DFT results

Crystal, Symmetry, System, Theory, Remark, Result
Sn₂CuAu, P3̄m1, -3% uniaxial strain parallel to [0001], LDA, -, "density of states within about 0.2 eV of the Fermi level 0.305 states/eV per atom; mean Fermi velocity 11.69 10⁵ m/s; uniaxial stress, positive in tension -5.623 GPa"
Ni₃IrGe₂Si₂, Pm, -, PBEsol, -, density of states within about 0.2 eV of the Fermi level 0.283 states/eV per atom
CrNiCsF₆, Imma, -, PBE+U, -, largest spin moment on one atom 2.900 μB
Zr2TiPdSi4, Pm, -3.6% biaxial strain in the (001) plane, PET-MAD-S 1.6 (machine-learned potential), -, volume 16.1 Å³/atom
PI₃, P6₃, -, rev-vdW-DF2, -, mean electron effective mass 0.77 m_e
ordered Ta₀.₅Nb₀.₅N, P6̄, -, PBEsol, -, density of states within about 0.4 eV of the Fermi level 0.133 states/eV per atom
SnTiS₃Se, P3m1, -, PBE+D3(BJ), -, volume 21.3 Å³/atom
SnPbAg₂S₄, C2/m, in the Ag₂PbGeS₄ lattice, PBE, -, mean distance to the nearest neighbour 2.688 Å; mean distance from the Sn site to its 6 nearest neighbours 2.701 Å
CrAlB3, Cm, "-3% biaxial strain in the (001) plane, other dimensions held", PBEsol, -, mean distance to the nearest neighbour 1.898 Å; shortest distance from Al to its first shell of neighbours 2.167 Å; longest distance from Al to its first shell of neighbours 2.487 Å
LuSc2N3, Immm, +0.8% uniaxial strain along [001], PBE, -, longest distance from N to its first shell of neighbours 2.348 Å; mean transverse strain -0.143 %
ordered MoS₁.₅Te₀.₅, P3̄m1, ordered P3m1 structure with 5% unlike-atom pairs, WC, -, theoretical band gap 0.16 eV
rock-salt LaAs, Fm-3m, -, PET-MAD-S 1.6 (machine-learned potential), without LO-TO splitting, highest zone-center phonon frequency 135 cm-1
PdPt, P4/mmm, in the PtAu lattice, PBE, -, density of states within about 0.2 eV of the Fermi level 2.193 states/eV per atom; shear modulus (Hill average) 34.81 GPa; Young's modulus (Hill average) 95.78 GPa; elastic constant C11 215.4 GPa; elastic constant C12 78.01 GPa; elastic constant C13 105.2 GPa
GaScB₂N₄, Amm2, -0.5% uniaxial strain parallel to [010], PBEsol, -, "energy relative to the unstrained cell 0.296 meV/atom; uniaxial stress, positive in tension -1.906 GPa"
MoW₂NbSe₈, Imm2, pressure: 4.5 GPa, LDA, doubtful, density of states within about 0.4 eV of the Fermi level 0.265 states/eV per atom
YScIn2N4, Cm, -, SevenNet-0 (machine-learned potential), -, formation energy -0.80 eV/atom
ordered MoS₁.₅Se₀.₅, P2₁/m, -, GFN1-xTB (tight binding), doubtful: it relaxed to a cell whose proportions differ from the given one's by over 8%, mean electron effective mass 0.85 m_e
LaLiOS, P4/nmm, -, PBEsol, -, density 4.717 g/cm³; mean distance to the nearest neighbour 2.390 Å; lattice constant a 3.977 Å; lattice constant c 8.631 Å; mean distance from the Li site to its 8 nearest neighbours 2.623 Å
Cd2SeTe, P3m1, +1.5% biaxial strain in the (0001) plane, PBE, -, lowest optical phonon at the zone centre (negative if imaginary) 31.36 cm⁻¹
1T-HfS₂, P3̄m1, under biaxial strain of +1.5% in the (0001) plane, MACE-MPA-0+D3(BJ) (machine-learned potential), -, "energy relative to the unstrained cell 5.326 meV/atom; mean in-plane stress, positive in tension 2.549 GPa"
ordered Sn₀.₇₅Si₀.₂₅Te₂, P3̄m1, -, PBE+D3(BJ), -, formation energy -0.09 eV/atom
SnGe5N8, R-3m, at 8 GPa, LDA, -, change in volume -3.032 %
PtHfSi₂, Pmma, -, PBE, -, density of states within about 0.2 eV of the Fermi level 0.513 states/eV per atom
Ni₃Co, P4/mmm, -, WC, doubtful: it includes the strain energy of another functional's geometry, formation energy 0.11 eV/atom